α-cristobalite SiO2(101) with 4.9 single silanols per nm², band of the bend of CH bonded to two C and Hf (mixed with the C-C stretch of CH bonded to two C and Hf; the 2nd highest in wavenumber of 5 such; 4 modes per cell) at the reacting site after the step O-H* + Hf(MeCp)2Me(OMe) → O-Hf(MeCp)2(OMe)* + CH4, 1.6 nm² cell by r2SCAN+rVV10 (remark: not checked against measurements; the product may have lower forms) => infrared intensity I⊥ (per cell, field perpendicular to the surface plane) 56 km/mol
O vacancy with added F near the interface of Al2O3 on GaAs(001) terminated by As, a-Al2O3 region, 1.8 Å from interface 1 (top face of As-terminated GaAs(001) facing Al2O3) by DFT-r2SCAN (remark: one site in one model; not checked against measurements) => binding energy with respect to free atomic fluorine (positive if favorable) for a Fermi level at the GaAs valence band edge 5.96 eV
one Cl atom on unsupported pristine monolayer MoS2 in the 1H phase by rev-vdW-DF2 on r2SCAN+rVV10 geometries (remark: r2SCAN+rVV10 missed the one such barrier measured; bonds of the sheet break open; new bonds form within the sheet; the atom probably desorbs more easily than it passes; partly strain, at r2SCAN+rVV10's lattice constant) => sheet-crossing barrier Eb referenced to the landing site 7.58 eV
bixbyite In2O3, Zn(In)–F(O) pair, charge +1, spin 1/2, on the In site with 6 O at a mean 2.19 Å, about C1 symmetry, nucleus: O with 1 Zn at 2.05 Å and 3 In at 2.24 to 2.39 Å, 2.57 Å from the atom with the most spin by DFT-HSE06 => spin-up minus spin-down p occupation in the atom's PAW sphere 0.363 electrons
Ta5N6 (P63/mcm), Mn(i) diffusion by PBEsol on r2SCAN geometries (remark: not checked against measurements; a lower path may be missing; may be a little too low, as the path may rely on the cell's periodic images) => migration barrier within the (001) plane 4.16 eV, upper bound on the 3D migration barrier 6.43 eV, highest saddle-point energy along the Mn diffusion path relative to bulk Mn 6.25 eV
amorphous HfO2 on single-layer MoS2, O dangling bond (backed by three Hf) (charge +1; 1.5 Å into the amorphous HfO2 from the interface; nearest its centre are O at 0.0 Å, O at 1.5 Å and Hf at 2.2 Å) in a stack by PBEsol on HSE06+D3(BJ) geometries (remark: atoms' shifts narrowly missed their lab check; one small model of the interface; the defect has rebonded away from its first site) => defect-induced O 1s BE shift in the initial-state approximation (one atom, 0.0 Å from the defect center) 2.07 eV, defect-induced O 1s BE shift in the initial-state approximation (one atom, 1.5 Å from the defect center) 3.22 eV, defect-induced Hf 4f BE shift in the initial-state approximation (one atom, 2.2 Å from the defect center) 0.18 eV, defect-induced Hf 4f BE shift in the initial-state approximation (one atom, 2.3 Å from the defect center) 0.11 eV, defect-induced O 1s BE shift in the initial-state approximation (one atom, 2.7 Å from the defect center) 0.21 eV, defect-induced chemical shift of the oxygen 1s binding energy (initial state, one atom, lower-valued of 2 environments at 2.9 Å from the defect centre) 0.16 eV
ZrCl4 on an initially clean (110) surface of GaP, associative (non-dissociative) adsorption at 0.80 nm⁻² by RPBE-D3//r2SCAN+rVV10 (remark: the same calculation in r2SCAN+rVV10 missed its lab check) => E_slab+ads − E_slab − E_ads,free -1.12 eV
wurtzite AlN (P63mc), Re(Al), μ_tot(q = -1) = 1 μB, μ_tot(q = -2) = 0 μB, q = -1 in a metastable atomic configuration by HISS (remark: a lower electronic state was found) => generalized coordinate change ΔQ, charge states -1/-2 3.15 amu^½ Å, max. atomic displacement, -1/-2 0.21 Å
pristine (-111) facet of m-ZrO2, surface O atom (bonded to 2 Zr, and to Hf of the adsorbate; 0.1 Å above the adsorbate-free surface's top heavy atom) beside the adsorbed product of the step Hf(NMe2)3* → Hf(NMe2)2* + NMe2* (earlier: Hf(NMe2)4 dissociates at its bond to NMe2), surface concentration Γ = 0.75 nm⁻² by r2SCAN on r2SCAN+rVV10 geometries (remark: the product may have lower forms) => Bader charge on O in the ground state -1.27 e, Bader atomic charge q(O) in the core-hole final state, hole charge counted -0.79 e
aminated m-HfO2(001) with 3.8 bridging NH2/nm² and 3.8 bridging OH/nm², N atom (bonded to 3 H, and to Hf of the surface; donating an H bond to O) of intact adsorbed NH3, surface concentration Γ = 0.95 nm⁻² by PBEsol ΔSCF on r2SCAN+rVV10 geometries (remark: its lab check passed, but had no case like this; the surface is metastable, as it has a lower form) => N 1s binding energy (referenced to the vacuum level of the adsorbate-free surface, calibrated to one measured line) 404.93 eV
a shorted capacitor of wurtzite Al0.67Sc0.33N (0001) on Mo(110) and under W(110), 8 cation planes thick, ordered alloy with zigzag chains of the rarer cation, bcc Mo and bcc W strained to fit the film, abrupt single-domain model, polarized toward the top interface, planes counted from the interface that the polarization points away from by r2SCAN+rVV10 (remark: not checked against measurements) => layer-resolved out-of-plane cation–anion polar shift (cation layer 7) 0.52 Å, layer-resolved out-of-plane cation–anion polar shift (cation layer 8) 0.55 Å
Ag(111) (clean surface), ordered monolayer of the carboxylic acid C13H23F3O2 (R-COOH → RCOO* + ½ H2, R = 12,12,12-trifluorododecyl), 2-molecule cell, 3.97 molecules/nm² by rev-vdW-DF2 (remark: not checked against measurements) => SAM formation energy per molecule vs the unfunctionalized surface and gas-phase precursor (negative if exothermic) -1.21 eV, ΔE_rxn per unit area (vs uncoated surface + gas, negative if exothermic) -4.8 eV/nm², φ (uncoated substrate) 4.80 eV
beta-Ga2O3, Hf(Ga)–Fe(Ga) pair, global-minimum configuration found for each charge state by DFT-HSE06 (remark: not checked against measurements) => defect relaxation volume for q = 0 12.5 Å³
InN (P63mc) at a doping level of 2.0×10²¹ cm⁻³ (6.25% substitution of In by C), periodic array of neutral dopants, at the undoped r2SCAN lattice, site symmetry m by DFT-r2SCAN (remark: not checked against measurements; the host is distorted throughout the cell) => ⟨dNN⟩ around C 2.111 Å, shortest distance from C to an atom in its first coordination shell 1.385 Å, longest C nearest-neighbor bond length 4.229 Å, magnitude of the C off-centring from the lattice site 0.64 Å, average nearest-neighbor distance of the replaced atom in the undoped crystal 2.163 Å, average relative lattice constant change expected on relaxing the supercell -0.892 %
Au_6 on TiN(111):F, with F in all sites of the next N layer, adsorbed without reacting with the surface by DFT-PBEsol (remark: the same calculation in r2SCAN+rVV10 missed its lab check; a larger cell may hold a lower, longer shape; an idealized termination) => heaped or upright form energy, taken relative to the flat-lying form 0.00 eV
3C-SiC, Si(i), spin state with total moment 0 μB for defect charge +4 and 1 μB for defect charge +3 by DFT-HSE06 (remark: depends on the cell's size; such values missed their lab check) => spectral width of the emission at T = 0 K (e⁻ capture, initial q = +4) 0.26 eV, PL FWHM (0 K, hole capture, initial charge +3) 0.28 eV